First-principles data

OH-terminated α-cristobalite SiO2(101) with 4.9 OH nm⁻² as single silanols, reaction Y-O-H* + TiCl4 → Y-O-TiCl3* + HCl (next cycle's ligand exchange; following O-H* + YCp3 → O-Y(C5H5)2* + CpH and then O-Y(C5H5)2* + H2O → O-Y(C5H5)(OH)* + CpH and then O-Y(C5H5)(OH)* + H2O → O-Y(OH)2* + CpH; the grafted Y is bonded to three O and one OH of the surface), simulation box cross-sectional area: 1.63 nm2 | HSE06-D3(BJ)//r2SCAN+rVV10 (remark: r2SCAN+rVV10 missed its lab check on barriers; a surface group had already gained or lost an atom, unlike in the equation; the starting fragment isn't quite the equation's) | reaction barrier with respect to the adsorbed initial state 0.87 eV | TS energy relative to isolated reactants -1.21 eV | back-reaction barrier from the surface-bound products 0.30 eV | overall E_a (max. rise from any state to a later state, incl. desorption) 0.96 eV